Calculated properties

Q: What does DFT-r2SCAN give for a three-N-backbonded Si dangling bond plus SH near the interface between Si3N4 and the polar faces of GaN (1.0 Å into the amorphous Si3N4 from interface 2, the N face, (000-1), of GaN against Si3N4) (remark: one site in one model; the site was built around H, so may be tight; a lower structure may be missing; a nearby site is lower; a lower state of another sort isn't counted; not checked against measurements)?
A: The BE relative to a free SH radical (positive = bound), charge state +1 initial and final is 0.90 eV.

Task: estimate the DFT-HSE06 result for a Ga dangling bond (backed by three N) with added SH near the interface of HfO2 on GaN(0001) (0.7 Å into the GaN from interface 1, the Ga face, (0001), of GaN against HfO2) (remark: one site in one model; the site was built around H, so may be tight; a lower structure may be missing; the passivant also bonds to other atoms; its depth differs with its charge; not checked against measurements).
Answer: BE relative to a free SH radical (positive = bound), charge state 0 initial and final 3.32 eV, energy released on binding a free SH radical, E_F at the VBM of GaN 2.44 eV, SH binding energy vs. the free radical, positive when bound, E_F at GaN mid-gap 2.05 eV and E_bind (> 0 for bound) with respect to free SH•, E_F at CBM(GaN) 3.32 eV

Task: estimate the DFT-HSE06 result for a Ga dangling bond (backed by two As and one O) with added SH near the interface of Al2O3 on Ga-terminated GaAs(001) (0.7 Å into the GaAs from interface 1, the upper cation-terminated (001) face of GaAs against Al2O3) (remark: one site in one model; the site was built around H, so may be tight; a lower structure may be missing; the passivant also bonds to other atoms; not checked against measurements).
Answer: BE relative to a free SH radical (positive = bound), charge state 0 initial and final 2.66 eV, energy released on binding a free SH radical, E_F at the VBM of GaAs 1.51 eV, SH binding energy vs. the free radical, positive when bound, E_F at GaAs mid-gap 2.14 eV and E_bind (> 0 for bound) with respect to free SH•, E_F at CBM(GaAs) 2.52 eV